Simulation summary

PBE+D3 run on In7Sb (space group P-6m2) (remark: doubtful: it includes the strain energy of another functional's geometry) finished: formation energy = 0.02 eV per atom
r²SCAN run on Pd5RuGe3 (space group Amm2) finished: density = 10.43 g/cm³, mean distance to the nearest neighbour = 2.483 Å, lattice constant a = 3.670 Å, lattice constant b = 11.36 Å, lattice constant c = 6.505 Å, mean distance from the Ru site to its 4 nearest neighbours = 2.419 Å
PBE+D3(BJ) run on Sn4SSe7 (space group Pm), on the lattice of W4SSe7 finished: density of states within about 0.4 eV of the Fermi level = 0.475 states/eV per atom
r²SCAN run on Sn2Pb3Si3 (space group P3m1) (remark: doubtful: it includes the strain energy of another functional's geometry) finished: formation energy = 0.31 eV per atom